We ran r2SCAN+rVV10 on a shorted capacitor of wurtzite Al0.86B0.14N (0001) between WSi2(110) electrodes (8 cation planes thick, ordered alloy with zigzag chains of the rarer cation, tetragonal WSi2 strained to fit the film, single domain, at the interface that the polarization points toward) (remark: not checked against measurements; an interface reacted) and found that its areal density of contacts from the film's Al to the electrode's W is 9.0 per nm², its shortest length of contacts from the film's Al to the electrode's W is 2.64 Å and its mean length of contacts from the film's Al to the electrode's W is 2.86 Å.